Computed values

Compound	Symmetry	Functional	Result
FePdGa2	P4/mmm	DFT-r2SCAN	nearest neighbours (Fe–Ga) 2.52 Å; nearest neighbours (Pd–Ga) 2.68 Å
Sr-Mg-Pt compound Sr2Mg3Pt2	No. 12	DFT-r2SCAN	nearest neighbours (Mg–Pt) 2.74 Å; nearest neighbours (Sr–Pt) 3.19 Å
Pb(O2)Br2	No. 12	r2SCAN+rVV10	nearest neighbours (O–O) 1.21 Å; nearest neighbours (Pb–Br) 3.03 Å
Ru-Pt compound Ru5Pt4	No. 139	DFT-r2SCAN	nearest neighbours (Ru–Ru) 2.63 Å; nearest neighbours (Ru–Pt) 2.66 Å
SrAg4Sb2 (strontium silver antimonide)	No. 166	DFT-r2SCAN	nearest neighbours (Ag–Sb) 2.81 Å; nearest neighbours (Sr–Sb) 3.39 Å
NaCoCrF6	P-31c	r2SCAN+U	nearest neighbours (Cr–F) 1.92 Å; nearest neighbours (Co–F) 2.05 Å; nearest neighbours (Na–F) 2.31 Å
PmGaTeO6	No. 163	DFT-r2SCAN	nearest neighbours (Te–O) 1.93 Å; nearest neighbours (Ga–O) 1.98 Å; nearest neighbours (Pm–O) 2.39 Å
Cs3Pb2US6 (cesium lead uranium sulfide)	No. 12	r2SCAN+rVV10	nearest neighbours (U–S) 2.64 Å; nearest neighbours (Pb–S) 2.97 Å; nearest neighbours (Cs–S) 3.41 Å